First-principles data

Crystal & Space group & Theory & Result \\
\hline
NbPt$_4$Rh$_4$ & I4/mmm, no. 139 & r²SCAN & interband contribution to ε$_2$ at 3 eV 23; interband contribution to ε$_2$ at 5 eV 5.9 \\
BiPuO4 & I41/amd & r2SCAN+U & interband contribution to ε$_2$ at 0.5 eV 17; interband contribution to ε$_2$ at 0.75 eV 7.5; interband contribution to ε$_2$ at 1 eV 5.0; interband contribution to ε$_2$ at 1.25 eV 4.3; interband contribution to ε$_2$ at 1.5 eV 4.7; interband contribution to ε$_2$ at 2 eV 2.1 \\
Au$_2$BiPd$_3$ & P$\bar{3}$m1, no. 164 & r²SCAN & interband contribution to ε$_2$ at 3 eV 12; interband contribution to ε$_2$ at 5 eV 6.3 \\
AsDyORu & P4/nmm, no. 129 & r²SCAN & interband contribution to ε$_2$ at 0.5 eV 4.4; interband contribution to ε$_2$ at 0.75 eV 4.8; interband contribution to ε$_2$ at 1 eV 4.7; interband contribution to ε$_2$ at 1.25 eV 4.9; interband contribution to ε$_2$ at 1.5 eV 4.4; interband contribution to ε$_2$ at 2 eV 14 \\
CaFe3Si2 & P6/mmm & r²SCAN & interband contribution to ε$_2$ at 3 eV 11; interband contribution to ε$_2$ at 5 eV 6.5 \\
EuOs$_2$P$_2$ & I4/mmm, no. 139 & r²SCAN & interband contribution to ε$_2$ at 3 eV 12; interband contribution to ε$_2$ at 5 eV 7.4 \\
TmRu2Si2 & I4/mmm & r²SCAN & interband contribution to ε$_2$ at 3 eV 9.9; interband contribution to ε$_2$ at 5 eV 8.6 \\
As$_2$HfTi & P$\bar{3}$m1, no. 164 & r²SCAN & interband contribution to ε$_2$ at 0.5 eV 53; interband contribution to ε$_2$ at 0.75 eV 43; interband contribution to ε$_2$ at 1 eV 37; interband contribution to ε$_2$ at 1.25 eV 35; interband contribution to ε$_2$ at 1.5 eV 23; interband contribution to ε$_2$ at 2 eV 16 \\
P$_6$Y$_5$Zr & C2/m, no. 12 & r²SCAN & interband contribution to ε$_2$ at 0.5 eV 3.1; interband contribution to ε$_2$ at 0.75 eV 0.89; interband contribution to ε$_2$ at 1 eV 0.94; interband contribution to ε$_2$ at 1.25 eV 5.1; interband contribution to ε$_2$ at 1.5 eV 7.0; interband contribution to ε$_2$ at 2 eV 10 \\
AsSc$_4$Te$_3$ & Cmmm, no. 65 & r²SCAN & interband contribution to ε$_2$ at 3 eV 5.6; interband contribution to ε$_2$ at 5 eV 9.0 \\
Au$_4$Bi$_5$Mg & C2/m, no. 12 & r2SCAN+rVV10 & interband contribution to ε$_2$ at 3 eV 15; interband contribution to ε$_2$ at 5 eV 5.6 \\
BaCaCu2Ga2 & P-3m1 & r²SCAN & interband contribution to ε$_2$ at 0.5 eV 39; interband contribution to ε$_2$ at 0.75 eV 23; interband contribution to ε$_2$ at 1 eV 24; interband contribution to ε$_2$ at 1.25 eV 30; interband contribution to ε$_2$ at 1.5 eV 21; interband contribution to ε$_2$ at 2 eV 12 \\
Sr2TlN & Cmcm & r2SCAN+rVV10 & interband contribution to ε$_2$ at 3 eV 8.0; interband contribution to ε$_2$ at 5 eV 3.2 \\
Au$_8$ScZn$_2$ & C2/m, no. 12 & r²SCAN & interband contribution to ε$_2$ at 0.5 eV 78; interband contribution to ε$_2$ at 0.75 eV 46; interband contribution to ε$_2$ at 1 eV 48; interband contribution to ε$_2$ at 1.25 eV 45; interband contribution to ε$_2$ at 1.5 eV 41; interband contribution to ε$_2$ at 2 eV 22 \\
Ag$_5$F$_2$S & Cm, no. 8 & r²SCAN & interband contribution to ε$_2$ at 0.5 eV 3.7; interband contribution to ε$_2$ at 0.75 eV 1.2; interband contribution to ε$_2$ at 1 eV 1.2; interband contribution to ε$_2$ at 1.25 eV 2.7; interband contribution to ε$_2$ at 1.5 eV 6.5; interband contribution to ε$_2$ at 2 eV 9.2 \\
In$_3$Ir$_2$La$_2$ & C2/m, no. 12 & r²SCAN & interband contribution to ε$_2$ at 0.5 eV 43; interband contribution to ε$_2$ at 0.75 eV 40; interband contribution to ε$_2$ at 1 eV 33; interband contribution to ε$_2$ at 1.25 eV 22; interband contribution to ε$_2$ at 1.5 eV 19; interband contribution to ε$_2$ at 2 eV 16 \\
PdPt2 & I4/mmm & r²SCAN & interband contribution to ε$_2$ at 3 eV 11; interband contribution to ε$_2$ at 5 eV 4.4 \\
AlB$_3$Ni$_6$ & Cmc2$_1$, no. 36 & r²SCAN & interband contribution to ε$_2$ at 0.5 eV 77; interband contribution to ε$_2$ at 0.75 eV 40; interband contribution to ε$_2$ at 1 eV 29; interband contribution to ε$_2$ at 1.25 eV 28; interband contribution to ε$_2$ at 1.5 eV 25; interband contribution to ε$_2$ at 2 eV 18 \\
Co$_3$CuSc$_4$ & P4/mmm, no. 123 & r²SCAN & interband contribution to ε$_2$ at 3 eV 15; interband contribution to ε$_2$ at 5 eV 8.9 \\
Ga$_3$Ir$_4$NbY$_2$ & P$\bar{4}$m2, no. 115 & r²SCAN & interband contribution to ε$_2$ at 0.5 eV 43; interband contribution to ε$_2$ at 0.75 eV 39; interband contribution to ε$_2$ at 1 eV 29; interband contribution to ε$_2$ at 1.25 eV 23; interband contribution to ε$_2$ at 1.5 eV 26; interband contribution to ε$_2$ at 2 eV 18 \\
Ca$_3$Pt$_3$Si & C2/m, no. 12 & r²SCAN & interband contribution to ε$_2$ at 3 eV 10; interband contribution to ε$_2$ at 5 eV 5.3 \\
La4GeSbSe2 & P2/m & r2SCAN+rVV10 & interband contribution to ε$_2$ at 3 eV 7.6; interband contribution to ε$_2$ at 5 eV 8.1 \\
ScPd5Pt6 & Immm & r²SCAN & interband contribution to ε$_2$ at 3 eV 13; interband contribution to ε$_2$ at 5 eV 6.1 \\
TlCuPaS4 & P21/m & r²SCAN & interband contribution to ε$_2$ at 3 eV 4.5; interband contribution to ε$_2$ at 5 eV 7.3 \\
Zr3Ni4Ge4 & Immm & r²SCAN & interband contribution to ε$_2$ at 0.5 eV 49; interband contribution to ε$_2$ at 0.75 eV 33; interband contribution to ε$_2$ at 1 eV 30; interband contribution to ε$_2$ at 1.25 eV 30; interband contribution to ε$_2$ at 1.5 eV 25; interband contribution to ε$_2$ at 2 eV 20 \\
AgAlZn$_5$ & C2/c, no. 15 & r²SCAN & interband contribution to ε$_2$ at 3 eV 14; interband contribution to ε$_2$ at 5 eV 2.3 \\
Pt$_2$Zr & Pnma, no. 62 & r²SCAN & interband contribution to ε$_2$ at 3 eV 19; interband contribution to ε$_2$ at 5 eV 16 \\
AuC$_2$GaZr$_4$ & P$\bar{6}$m2, no. 187 & r²SCAN & interband contribution to ε$_2$ at 0.5 eV 45; interband contribution to ε$_2$ at 0.75 eV 44; interband contribution to ε$_2$ at 1 eV 35; interband contribution to ε$_2$ at 1.25 eV 21; interband contribution to ε$_2$ at 1.5 eV 18; interband contribution to ε$_2$ at 2 eV 14 \\
MgPt$_3$Sn$_4$Sr$_2$ & P$\bar{4}$m2, no. 115 & r²SCAN & interband contribution to ε$_2$ at 0.5 eV 57; interband contribution to ε$_2$ at 0.75 eV 32; interband contribution to ε$_2$ at 1 eV 20; interband contribution to ε$_2$ at 1.25 eV 17; interband contribution to ε$_2$ at 1.5 eV 15; interband contribution to ε$_2$ at 2 eV 10 \\
C$_2$Mn$_2$Y & Fddd, no. 70 & r²SCAN & interband contribution to ε$_2$ at 3 eV 13; interband contribution to ε$_2$ at 5 eV 9.4 \\
Au$_4$InSrZn & I$\bar{4}$m2, no. 119 & r²SCAN & interband contribution to ε$_2$ at 0.5 eV 52; interband contribution to ε$_2$ at 0.75 eV 68; interband contribution to ε$_2$ at 1 eV 40; interband contribution to ε$_2$ at 1.25 eV 32; interband contribution to ε$_2$ at 1.5 eV 26; interband contribution to ε$_2$ at 2 eV 20 \\
AlPdTa & I4mm, no. 107 & r²SCAN & interband contribution to ε$_2$ at 0.5 eV 3.5; interband contribution to ε$_2$ at 0.75 eV 28; interband contribution to ε$_2$ at 1 eV 30; interband contribution to ε$_2$ at 1.25 eV 39; interband contribution to ε$_2$ at 1.5 eV 31; interband contribution to ε$_2$ at 2 eV 21 \\